beta-Si$_{3}$N$_{4}$, oxygen interstitial defect complexed with a carbon-on-nitrogen substitution (O$_{i}$–C$_{N}$), charge 0, spin 1/2, on the N site with 3 Si at a mean 1.74 Å, about Cs symmetry, nucleus: N with 3 Si at 1.72 to 1.74 Å, 4.01 Å from the atom with the most spin, mean of 2 alike by PBEsol on HSE06 geometries → isotropic part of the nitrogen-14 hyperfine tensor 1.14 MHz, ¹⁴N anisotropic hyperfine constant b (A∥ = a + 2b) 1.76 MHz, ¹⁴N quadrupole coupling constant e²qQ/h -1.91 MHz, local spin population from Voronoi analysis 0.032 electrons